Calculated properties

An In atom (with a share of the trapped electrons; neighbours O at 2.05, 2.10 and 2.23 Å; nearest metal In at 2.82 Å; 4.08 Å from the defect) at an O vacancy holding one H (charge -1; as H on metal; the missing O was bonded to 3 In and 1 Zn; nearest metals Zn at 1.7 Å, In at 2.1 Å, In at 2.4 Å, In at 2.5 Å and In at 3.5 Å) in amorphous In-Ga-Zn-O (In:Ga:Zn = 3:1:2) was studied in r²SCAN (remark: such values missed their lab check, which had only other elements; a learned potential made the glass; it may ionize in a larger cell; metals trap two of the electrons, and in HSE06 such forms are almost never as stable as charge +1; the sign means little, as η is near 1), where its quadrupole coupling constant C_Q of ¹¹⁵In equals -296 MHz and its asymmetry ηQ of the quadrupole coupling tensor equals 0.91.
the gas-phase ligand exchange ScBr3 + BH3 → ScHBr2 + BH2Br was studied in PW6B95-D3(BJ)//ωB97X-D3(BJ) (remark: not checked against measurements), where its heat of reaction ΔH at 298 K equals 132.7 kJ/mol.
An F atom (in F5Mo; bonded to Mo) of the adsorbed product of the step MoF6 → MoF5* + F* on bare W(110) surface (adsorbate coverage of 0.88 per nm²) was studied in PBEsol ΔSCF on r²SCAN+rVV10 geometries (remark: not checked against measurements; the product may have lower forms), where its F 1s CLS vs. Mo-bonded F in gas-phase MoF6 (WF of the adsorbate-free surface added) equals -5.35 eV.
A substitutional tungsten impurity at the boron site in h-BN (P6_3/mmc) was studied in DD-RSH-CAM, where its minimum stable charge q_min equals -2 e.
gaseous Zn(NCO) (name: (isocyanato)zinc) was studied in binary-encounter-Bethe (BEB) theory on Hartree-Fock orbitals with an ωB97M-V threshold (remark: not checked against measurements), where its electron-impact total ionization cross section (TICS) at 70 eV equals 6.92 Å², its electron-impact total ionization cross section (TICS) at 100 eV equals 7.02 Å², its electron-impact total ionization cross section (TICS) at 200 eV equals 6.10 Å², its electron-impact total ionization cross section (TICS) at 500 eV equals 3.99 Å² and its electron-impact total ionization cross section (TICS) at 1000 eV equals 2.57 Å².
Within HSE06, an O atom (bonded to 2 Hf at 2.13 to 2.20 Å and 2 Zr at 2.13 to 2.27 Å; 5.3 Å into the orthorhombic Hf0.5Zr0.5O2 from the interface) in a stack of orthorhombic Hf0.5Zr0.5O2(100) on amorphous SiO2 (remark: one small model of the interface; the alloy is an ordered stand-in) is found to have an IAO partial charge on O in the ground state of -0.79 e.
Within PBEsol ΔSCF on HSE06 geometries, an O atom (bonded to 2 Si at 1.59 to 1.60 Å with an angle of 167°; 3.0 Å from the defect's centre; 5.9 Å into the amorphous SiO2 from the interface) at interstitial H (charge +1; 5.1 Å into the amorphous SiO2 from the interface) in a stack of SiO2-on-silicon system with (111) substrate orientation (remark: atoms' shifts narrowly missed their lab check; one small model of the interface) is found to have a ΔEB(O 1s) relative to the same atom in the defect-free system of 0.76 eV, a contribution of initial-state effects to the oxygen 1s XPS shift compared with the same atom without the defect of 0.80 eV and a final-state component of the O 1s CLS vs. the same atom in the defect-free cell of -0.04 eV.
Within RPBE//r²SCAN+rVV10, the etch step (*C)3SiH + HF(g) → (*C)3SiF + H2(g) (HF replacing H) on 4H-SiC(0001), with one H on each top Si atom (0.98 nm² cell) (remark: r2SCAN+rVV10 missed its lab check on barriers; on the hexagonally stacked one of this polytype's two terraces) is found to have a ΔE‡ relative to the adsorbed reactants of 1.74 eV, a TS energy relative to isolated reactants of 1.75 eV and an activation energy of the reverse reaction starting from the adsorbed products of 2.88 eV.
Within PBEsol, polar orthorhombic HfO2 (space group 29) with cation-site Mg at 6.25% and compensating O vacancies on 3.12% of the O sublattice (film orientation (111), +2% biaxial strain, Hf30Mg2O62 simulation cell, one quasi-random structure) (remark: not checked against measurements) is found to have an a lattice parameter of 5.252 Å, a b-axis length of 5.066 Å and a c lattice parameter of 5.071 Å.
the clean distorted cubic TaN(100) surface with an adsorbed Ta_6 cluster (unreacted on the surface) was studied in PBEsol (remark: the same calculation in r2SCAN+rVV10 missed its lab check; rests on an intact structure that is metastable against reacting with the surface; a soft, vacancy-free slab, unlike the real crystal), where its energy of the heaped or upright form less the flat-lying form equals 1.34 eV.
gaseous MoCl3(NEt2) (name: trichloro(diethylamido)molybdenum) was studied in PBE0-D3(BJ)//ωB97X-D3(BJ) (remark: the singlet is spin-contaminated, so the true gap is probably about twice this), where its singlet–triplet electronic energy gap (ES − ET) equals 0.31 eV.
AlCl3 adsorbed on fluorinated bixbyite In2O3(111) with 3.4 bridging F per nm² (0.56 intact molecules per nm²) was studied in ωB97M-V//r²SCAN+rVV10 (remark: not checked against measurements; a bond of the surface opens), where its Ead referenced to 0.5 Al2Cl6 equals -2.15 eV.